formula	case	method	remark	average cation Bader charge in cation layer 1 from the surface (averaged over both surfaces) [e]
freestanding (001)-oriented tetragonal ZrO₂ (P42/nmc) thin film with a thickness of 2 cation layers	indices referred to a 3.6 × 3.6 × 5.2 Å cell, in-plane lattice parameters optimized, as-cut areas used, clean surfaces	r²SCAN+rVV10	not checked against measurements	2.61